Computed values

Q: What does DFT (r2SCAN) give for ordered Ba₁.₅Ca₀.₅PdO₃ [C2]?
A: The mean distance from Ba to its 7 nearest neighbours is 2.749 Å and the mean distance from Ca to its 7 nearest neighbours is 2.601 Å.

Q: What does DFT (r2SCAN) give for ordered Ba₀.₅Sr₂.₅Pd₂Cd₂ [C2]?
A: The mean distance from Ba to its 7 nearest neighbours is 3.356 Å and the mean distance from Sr to its 7 nearest neighbours is 3.374 Å.